compound & system & method & remark & result \\
\hline
HfO$_{2}$($\bar{1}$11) (monoclinic, hydroxylated, terminal OH 2.3/nm², bridging OH 2.3/nm²) & reaction Hf(NMe2)4 → Hf(NMe2)3* + NMe2* (Hf(NMe2)4 = tetrakis(dimethylamido)hafnium) at a full inhibitor layer of aniline (bound by aniline + OH* → C6H6N* + H2O; 4.6 per nm²), 1.31 nm² periodic slab, gas held at 10 Pa & transition-state theory on optB88-vdW//r2SCAN+rVV10 & not checked against measurements; from a constrained structure, not a true saddle; the final products' energy is unknown; the inhibitors move aside, over an unknown barrier; with estimated vibrations & log10(r$_{net}$ / s⁻¹) per site at 150 °C, competing reactions neglected -146.8; log10(r$_{net}$ / s⁻¹) per site at 250 °C, competing reactions neglected -120.4; log10(r$_{net}$ / s⁻¹) per site at 350 °C, competing reactions neglected -102.5 \\
Cu (111), bare & reaction [C4H9S]* + HfCp2Me2 → Me* + [C4H9S]Hf(C5H5)2Me (HfCp2Me2 = bis(cyclopentadienyl)dimethylhafnium) at a full inhibitor layer of butanethiol (bound by BuSH → C4H9S* + ½ H2; 6.1 per nm²), less one molecule per cell,, cell footprint 1.48 nm² & optB88-vdW//r2SCAN+rVV10 & not checked against measurements; a structure isn't fully relaxed; from a constrained structure, not a true saddle & ΔE$_{TS}$ (vs. separated reactants) 3.17 eV; activation energy from the adsorbed state 3.97 eV \\
bare Rh(111) & reaction [C6H6N]* + HfCl4 → Cl* + [C6H6N]HfCl3 at a full inhibitor layer of aniline (bound by aniline → C6H6N* + ½ H2; 3.0 per nm²), 0.99 nm² cell, gas at 10 Pa & transition-state theory on optB88-vdW//r2SCAN+rVV10 & not checked against measurements; from a constrained structure, not a true saddle; its electronic state is in doubt; r2SCAN+rVV10's magnetism here may be an artefact; the separated products may be too high; with estimated vibrations & log10(r$_{net}$ / s⁻¹) per site at 150 °C, competing reactions neglected 3.6; log10(r$_{net}$ / s⁻¹) per site at 250 °C, competing reactions neglected 3.5; log10(r$_{net}$ / s⁻¹) per site at 350 °C, competing reactions neglected 3.7 \\
bare amorphous Al$_{2}$O$_{3}$ surface & reaction Ru(tmm)(CO)3 → Ru(tmm)(CO)2* + CO (Ru(tmm)(CO)3 = tricarbonyl(trimethylenemethane)ruthenium), 1.11 nm² periodic slab, gas held at 10 Pa & transition-state theory on ωB97M-V//r2SCAN+rVV10 & r2SCAN+rVV10 missed its lab check on sticking probabilities; one patch of a glass that a learned potential made; the adsorbed molecule has a nearly broken bond & log10(r$_{net}$ / s⁻¹) per site at 150 °C, competing reactions neglected 0.7; log10(r$_{net}$ / s⁻¹) per site at 250 °C, competing reactions neglected 1.6; log10(r$_{net}$ / s⁻¹) per site at 350 °C, competing reactions neglected 1.4; log10(r$_{net}$ / s⁻¹) per site at 450 °C, competing reactions neglected 1.3 \\
pristine (100) surface of TiN & reaction RuO4 → RuO3* + O* at a full inhibitor layer of methanesulfonic acid (bound by MeSO3H → CH3SO3* + ½ H2; 5.6 per nm²), cell footprint 1.78 nm² & r2SCAN+rVV10 & not checked against measurements; from a constrained structure, not a true saddle; its electronic state is in doubt & ΔE$_{TS}$ (vs. separated reactants) 3.26 eV; change in transition-state energy on inhibition, inhibited minus uninhibited, most favourable site on each surface 10.25 eV \\
W(110), with half a layer of O in threefold hollows (2×1) & reaction RuCp2 → C10H9Ru* + H* (by C-H scission, with the H going to the surface's O; RuCp2 = bis(cyclopentadienyl)ruthenium), 1.13 nm² cell & r2SCAN+rVV10 & not checked against measurements & reaction energy to the adsorbed products, relative to the separated reactants -0.50 eV \\
methylated amorphous SiO2 (a model of SiOCH), with 2.8 Si-CH3 and 1.4 OH per nm² & reaction O-[C3H9Si]* + Ir(MeCp)(chd) → O-Ir(chd)* + [C3H9Si]MeCp (Ir(MeCp)(chd) = (1,3-cyclohexadiene)(methylcyclopentadienyl)iridium) at a full inhibitor layer of (dimethylamino)trimethylsilane (bound by SiMe3(NMe2) + H* → SiC3H9* + C2H7N; 0.7 per nm²), 1.45 nm² cell & optB88-vdW//r2SCAN+rVV10 & not checked against measurements; one patch of a glass that a learned potential made; the slab may have a lower form & reaction energy to the adsorbed products, relative to the separated reactants 2.08 eV; reaction energy from the separated reactants to the separated products 2.36 eV \\
native oxide of molybdenum, modeled as amorphous MoO$_{3}$ with 4.1 OH per nm² & reaction Ru(tmm)(CO)3 → Ru(tmm)(CO)2* + CO (Ru(tmm)(CO)3 = tricarbonyl(trimethylenemethane)ruthenium) at a full inhibitor layer of butylphosphonic acid (bound by BuPO3H2 + OH* → PC4H10O3* + H2O; 3.4 per nm²), less one molecule per cell,, cell footprint 1.46 nm² & rev-vdW-DF2//r2SCAN+rVV10 & not checked against measurements; a structure isn't fully relaxed; one patch of a glass that a learned potential made; the reference layer relaxed to a lower form & reaction energy from the separated reactants to the separated products 1.70 eV \\
Ru (0001), bare & dimethylbis(methylcyclopentadienyl)hafnium adsorbed, cell footprint 1.57 nm² & r2SCAN+rVV10 & the adsorbed molecule has a nearly broken bond & molecular E$_{ads}$, negative for exothermic adsorption -3.03 eV \\
disordered RuO$_{2}$ on Ru(0001) with an OH density of 3.8 nm⁻² (ruthenium native-oxide model) & reaction O-H* + Mo(NtBu)2(NMe2)2 → O-Mo(NtBu)(NHtBu)(NMe2)2* (Mo(NtBu)2(NMe2)2 = bis(tert-butylimido)bis(dimethylamido)molybdenum), cell footprint 1.57 nm² & rev-vdW-DF2//r2SCAN+rVV10 & r2SCAN+rVV10 missed its lab check on barriers; a structure isn't fully relaxed; includes a change of the surface's moments; its electronic state is in doubt; one patch of a glass that a learned potential made & activation energy from the adsorbed state 0.84 eV \\